First-principles data

Sc2AuAl (P4/mmm)
functional: r2SCAN
unscreened Drude ħω_p: 4.22 eV
unscreened plasma energy (minimum over polarisation directions): 3.97 eV
energy of the lowest plasmon mode: 12.80 eV
−ε′/ε″ (633 nm): 0.18
α_s (opaque sample): 44 %
visible light transmittance of a 10 nm film: 30 %

Ni2CuGa (Fm-3m)
functional: r2SCAN
real part of the dielectric function at 633 nm: -5.3
ε_2 at 633 nm: 14

hexagonal Al₃Sb₃Ti₄Zr₆ (P-62m)
functional: r2SCAN
absolute value of the spin moment μ_S at the Ti site (SOC included): 0.38 μB

rhombohedral Au₂InMg₄ (R-3m)
functional: r2SCAN
bulk elastic modulus: 64 GPa

triclinic Ba₁₃Mg₂ (P-1)
functional: r2SCAN
elastic stiffness C11: 16.6 GPa
elastic stiffness C12: 5.0 GPa
elastic stiffness C13: 4.4 GPa
elastic stiffness C22: 16.4 GPa
elastic stiffness C23: 5.4 GPa
elastic stiffness C33: 16.9 GPa

orthorhombic AsHfRh (Pnma)
functional: r2SCAN
mean atomic volume: 16.2 Å^3/atom

tetragonal GaPt₂ScSr (I-4m2)
functional: r2SCAN
ΔE_f: -1.04 eV per atom

TlCdTeBr (P3m1)
functional: r²SCAN+rVV10
effective mass of conduction electrons within the a–b plane: 0.16 m_e
electron effective mass along c: 1.0 m_e

orthorhombic Co₄Hf₂ScSi₄ (Immm)
functional: r2SCAN
d ln μ/d ln V of the magnetic moment μ: 4.78
bulk modulus (K): 176 GPa

Nb2Mn3Ru (C2/m)
functional: r2SCAN
mean atomic volume: 14.9 Å^3/atom

tetragonal Pd₂SiSnSr (P4/nmm)
functional: r2SCAN
EFG tensor eigenvalue V_zz for Si: -1.68 ×10²¹ V/m²
EFG asymmetry parameter η at the Si site: 0.00

cubic CeCs₃F₆ (Fm-3m)
functional: HSE06
largest unsigned sphere-projected magnetic moment among cerium sites: 0.93 μB